Simulation summary

Task: estimate the DFT (r2SCAN) result for Zr8MnNi (C2/m) ((1,1) superlattice).
Answer: formation energy from the elements -0.02 eV atom⁻¹

Q: What does DFT (PBEsol) give for Pt2Pd2SiGe (P4mm) ((1,1) superlattice)?
A: The formation energy from the elements is -0.58 eV atom⁻¹.

Q: What does DFT (r2SCAN) give for LiNaTa2Se6 (Amm2)?
A: The formation energy from the elements is -0.85 eV atom⁻¹.

Task: estimate the DFT (PBEsol) result for Ta3Ti3WIr5 (Cmmm) ((2,2) superlattice).
Answer: formation energy from the elements -0.59 eV atom⁻¹

Task: estimate the DFT (PBEsol) result for NbVCr4 (Pmma) (2 + 2 superlattice).
Answer: formation energy from the elements 0.02 eV atom⁻¹

Task: estimate the MACE-MPA-0 (machine-learned potential) result for Rh6FeIr (P-6m2) ((1,1) superlattice).
Answer: formation energy from the elements -0.02 eV atom⁻¹

Q: What does DFT (r2SCAN) give for BaPt2Ag2Au (Cccm)?
A: The formation energy from the elements is -0.39 eV atom⁻¹.

Task: estimate the DFT (PBEsol) result for Ni2TeS6 (P-31m).
Answer: formation energy from the elements -0.15 eV atom⁻¹

Task: estimate the vdW-DF-C09 result for MgCdZnHgSe4 (Pmm2) ((1,1) superlattice) (remark: doubtful: it includes the strain energy of another functional's geometry).
Answer: formation energy from the elements -0.64 eV atom⁻¹

Q: What does DFT (PBEsol) give for Hf4C (Pm-3m)?
A: The formation energy from the elements is -0.28 eV atom⁻¹.

Task: estimate the SevenNet-l3i5 (machine-learned potential) result for Li2RuIrNi2Ga2 (P-4m2) ((2,2) superlattice).
Answer: formation energy from the elements -0.28 eV atom⁻¹

Task: estimate the DFT (r2SCAN) result for CaMgPb2P4 (P222_1) ((2,2) superlattice).
Answer: formation energy from the elements -0.26 eV atom⁻¹